Computed values

optPBE-vdW gives Hg1 S1 Se1 Zn1 (No. 160) ((0001)-plane biaxial strain: -0.5%) an energy relative to the unstrained cell of 0.388 meV/atom and a mean in-plane stress, positive in tension of -0.417 GPa.